At the r2SCAN level, a random solid solution of Ga0.108Al0.892P in F-43m, no. 216 shows a mean nearest-neighbor Al–P bond distance of 2.37 Å and a mean nearest-neighbor Ga–P bond distance of 2.37 Å.